Calculated properties

crystal; symmetry; system; theory; remark; result
nickel; Fm3̄m, cubic; free-standing [100] nanowire (d = 0.73 nm), 14 atoms/cell; DFT-PBEsol; -; "mean change in bond length after relaxation, relative to the as-cut structure -2.2 %; maximum internuclear distance across the wire 6.0 Å"
(Ge, Sn)-codoped t-ZrO₂ (P42/nmc) with dopants on 3.12% and 3.12% of cation sites, respectively; -; σ = 0, single SQS configuration, Zr₃₀GeSnO₆₄; DFT-HSE06; not checked against measurements; ε∞ (mean) 4.69
a-InGaO (In:Ga = 1:2); -; O atom (of those within 4 Å) whose 1s level changes most at an O vacancy (charge 0); r²SCAN with half a core hole; "such values missed their lab check; a learned potential made the glass; some sites may ionize in a larger cell; some sites include a lasting rearrangement of the glass"; "O K-edge XANES onset at 0.25 Mb (mean of the 3 sites with 2 In and 2 Ga nearest neighbours, broadened by 1 eV, energy scale aligned to the measured ZnO peak) 531.55 eV; O K-edge XANES onset at 0.25 Mb (mean of the 14 sites with 1 In and 2 Ga nearest neighbours, broadened by 1 eV, energy scale aligned to the measured ZnO peak) 532.15 eV; O K-edge XAS centroid (528–548 eV, 1 eV broadening, calibrated to the measured ZnO peak, averaged over 33 sites) 538.92 eV; center of gravity of the O K-edge absorption spectrum between 528 and 548 eV (broadened by 1 eV, calibrated against the measured peak of ZnO, lowest of 33 sites) 538.30 eV; highest O K-edge XAS centroid among 33 sites (528–548 eV window, 1 eV broadening, aligned to the experimental peak of ZnO) 539.54 eV; 1-standard-deviation spread in the center of gravity of the O K-edge absorption spectrum over 33 sites 0.35 eV"
4H-SiC; P63mc; Ag on Si's site, 4H polytype, hexagonal (h) Si site, charge -1, 2 unpaired electrons; DFT-HSE06; "rough, as its electronic state depends on the k-points; the force constants are rough"; "k_stretch(Ag–C) for the nearest C 8.4 eV/Å²; radial force constant kr between Ag and each of the 2nd to 4th closest neighbouring C atoms 6.7 eV/Å²"
amorphous Ga-Zn oxide (Ga:Zn = 1:5); -; "O atom (bonded to 4 Zn; 2.97 Å from the defect) (the lower in coupling of 2 such) at an O vacancy with one H 2.3 Å away (charge -1; as H on metal; the missing O was bonded to 1 Ga and 3 Zn; the metals nearest to the vacant site are Zn at 1.3 Å, Ga at 1.5 Å, Zn at 2.0 Å, Zn at 2.4 Å and Zn at 3.5 Å)"; HSE06 on r²SCAN geometries; "such values missed their lab check; a learned potential made the glass; metals trap two of the electrons, and in HSE06 such forms are almost never as stable as charge +1"; ¹⁷O C_Q -1.32 MHz
substitutional Ni on the Ru site of the Σ9(221)[11̄0] symmetric tilt grain boundary in CsCl-type RuAl; -; 3.75 solutes per nm² of boundary; PBEsol + Landauer transport; "the same calculation in r2SCAN missed its lab check on pure metals' clean boundaries; the solute hardly binds there; the solute's site lies off the boundary plane; may not be converged"; "RA_doped − RA_clean 0.424 fΩ m²; area-specific resistance 1.24 fΩ m²; 1 − T̄ (T̄ = mean electron transmission probability) 63.2 %; Landauer–Büttiker conductance per unit area 0.5083 ×10¹⁵ S/m²"
monolayer MoTe₂ with an adsorbed Ti_6 cluster; -; minimum-energy configuration found, non-reacted with the surface; rev-vdW-DF2; the same calculation in r2SCAN+rVV10 missed its lab check; "binding energy per atom relative to isolated adatoms (positive = bound) 1.58 eV; energy to remove one atom from the cluster as an isolated adatom 2.15 eV; excess energy per atom relative to the bulk metal 1.78 eV; per-atom atomization energy of the supported cluster, to free atoms and the bare surface 3.60 eV; energy required to break up into separate 3- and 3-atom clusters on the surface 2.20 eV"
a free-standing (010) film of 6 cation layers cut from polar orthorhombic (Pca21) ZrO2; -; polar axis c, with 4 H2O taken up on each face per 27 Å² cell; r²SCAN+rVV10; not checked against measurements; "effective coordination number (ECN) in cation layer 1 from the surface, top and bottom averaged 6.8; effective coordination number (ECN) in cation layer 2 from the surface, top and bottom averaged 6.8; effective coordination number (ECN) in cation layer 3 from the surface, top and bottom averaged 6.8"
amorphous phase of GeSe₂; -; reaction Ge-Se + HBr → Ge-Br + H-Se of one molecule with one Ge-Se bond, post-reaction structure for one scissile bond (2.5 Å, chosen for a low TS), attacked Ge center bound to 3 Se, leaving-group Se to 2 Ge at 93° to the scissile bond; r²SCAN+rVV10; a learned potential made the glass; "Bader atomic charge Q of the attacked germanium centre 0.75 e; leaving Se Bader charge -0.20 e; net atomic charge of the molecule's Br from Bader analysis -0.51 e; q_Bader(transferred H) 0.02 e"
(100)-oriented Si₀.₅Ge₀.₅ in the 2×1 dimer reconstruction with one chemisorbed Cl at every dimer atom; -; "O atom (in OH; bonded to H, and to 2 Si of the surface) of reacted H2O2 (split into 2 × OH (on Si)), adsorption density 0.82 nm⁻²"; PBEsol ΔSCF on r²SCAN+rVV10 geometries; "not checked against measurements; one random arrangement of the alloy; other products may be lower"; chemical shift ΔEb of the O 1s photoelectron line, referred to O attached to H and a second O in gas-phase H₂O₂ -2.60 eV
clean a-Al₂O₃ slab; -; Cl atom (bonded to Si, and to Al of the surface) of intact adsorbed SiH2Cl2, adsorption density 0.90 nm⁻²; r²SCAN on r²SCAN+rVV10 geometries; "one small patch, and a learned potential made the glass; at best metastable, as a reacted form is lower"; "initial-state Bader charge of Cl (no core hole) -0.78 e; Q_Bader of Cl (final state, incl. core-hole charge) -0.03 e; Bader electrons gained by the adsorbate upon core-hole creation (overestimates the charge transfer) 0.11"
t-PbZr₀.₅Ti₀.₅O₃(001) (space group P4mm) between Ir-terminated IrAl(001) electrodes in short circuit; -; 17 cation planes thick, ending in PbO, ordered alloy, CsCl-type IrAl strained to fit the film, abrupt single-domain model, planes counted from the interface that the polarization points away from; r²SCAN+rVV10; "not checked against measurements; the electrode is strained by up to 5.7%"; "average cation Bader charge in cation layer 1 1.38 e; average cation Bader charge in cation layer 2 2.45 e; average cation Bader charge in cation layer 3 1.40 e; average cation Bader charge in cation layer 4 2.45 e; average cation Bader charge in cation layer 5 1.40 e; average cation Bader charge in cation layer 6 2.45 e"